Simulation summary

formula; case; functional; remark; result
wurtzite Al0.67Sc0.33N(0001) film sandwiched between two Pt(111) electrodes under short-circuit boundary conditions; 8 cation planes thick, ordered alloy with zigzag chains of the rarer cation, fcc Pt strained to fit the film, abrupt single-domain model, polarized from bottom to top, with one N vacancy in the layer of cation plane 6 from the bottom, one per 55 Å², neutral cell; spin-polarized r2SCAN+rVV10 on geometries relaxed without spin; not checked against measurements; vacancy formation energy (relative to N2 at 0 K, uncorrected) 3.97 eV
short-circuited Ir/o-Hf0.5Zr0.5O2/Ir heterostructure (polar Pca2_1 phase, all layers (111)-oriented); 6 cation planes thick, ordered alloy, fcc Ir strained to fit the film, abrupt single-domain model, polarization counted from cubic fluorite, polarized from bottom to top, with one O vacancy just under cation plane 6 from the bottom (by its place in the cubic fluorite), on a site that is fourfold in the bulk, one per 45 Å², neutral cell; r2SCAN+rVV10; not checked against measurements; "vacancy formation energy (relative to O2 at 0 K, uncorrected) 5.19 eV; number of electrons that the defect gives the bottom electrode's own atoms (Bader) 0.14; number of electrons that the defect gives the top electrode's own atoms (Bader) 0.54"
(001)-oriented polar orthorhombic Hf0.5Zr0.5O2 film (space group Pca2_1) between two short-circuited CoAl(110) electrodes; 8 cation planes thick, ordered alloy, CsCl-type CoAl strained to fit the film, abrupt single-domain model, polarization counted from cubic fluorite, polarized from bottom to top, with one O vacancy in the outermost layer at the bottom interface, one per 79 Å², neutral cell; PBEsol on r2SCAN+rVV10 geometries; "not checked against measurements; the electrode is strained by up to 6.9%"; vacancy formation energy (relative to O2 at 0 K, uncorrected) 3.87 eV
zero-bias MIM junction of FE HfO2(111) (Pca2_1) with Ru(0001) on both sides; 6 cation planes thick, hcp Ru strained to fit the film, abrupt single-domain model, polarization counted from cubic fluorite, polarized from bottom to top, with one O vacancy just under cation plane 2 from the bottom (by its place in the cubic fluorite), on a site that is fourfold in the bulk, one per 45 Å², neutral cell; PBEsol on r2SCAN+rVV10 geometries; "not checked against measurements; includes a local reversal of the film's polarization"; vacancy formation energy (relative to O2 at 0 K, uncorrected) 6.00 eV